DFT results

* orthorhombic GeAs2O5 (Pbcn): r²SCAN net spin moment 0.00 Bohr magnetons per atom